First-principles data

[PET-OMat-S (machine-learned potential)] CCr3Hf3N5 in P3m1: cell volume per atom = 10 Å³ per atom
[DFT-PBE] CsCrP2Te7 in C2, -1% uniaxial strain along [100]: maximum first-shell bond length around chromium = 2.752 Å, average lateral strain = 0.353 %
[DFT-PBE] C2HfTa in Cm, biaxially strained by -1% in the (001) plane: cell volume per atom = 12 Å³ per atom
[PET-OMat-S (machine-learned potential)] ordered Ta0.5Nb0.5N in P-6: cell volume per atom = 12 Å³ per atom